Simulation summary

We ran r2SCAN, of the electrons alone, at long wavelengths on orthorhombic BaAg2GeS4 (I222, No. 23) and found that its linear birefringence is 0.200 and its refractive index (RI) is 2.458. We ran DFT-HSE06 on Tl3WO3F3 (R3) and found that its computed bandgap energy is 4.31 eV. When trigonal Hf2SbN2 (P-3m1, No. 164) is calculated with DFT-r2SCAN, the atomic volume is 16.4 Å^3/atom. When orthorhombic Sn2SiO4 (Cmcm, No. 63) is calculated with r2SCAN+rVV10, the E_f is -2.09 eV per atom. We ran DFT-r2SCAN on orthorhombic GeSb2O5 (Cmc2_1, No. 36) and found that its atomic volume is 14.4 Å^3/atom. When ZrSn (Fm-3m) is calculated with r2SCAN+rVV10, the E_f is -0.45 eV per atom. We ran r2SCAN+rVV10, at 0 K, by one route on monoclinic LiSb3O7 (Pc, No. 7) and found that its spontaneous polarization is 15.6 μC cm⁻². We ran phonons alone in r2SCAN, at 300 K on tetragonal LaCo2B2 (I4/mmm, No. 139) and found that its electron MFP at 300 K from r²SCAN is 7.0 nm.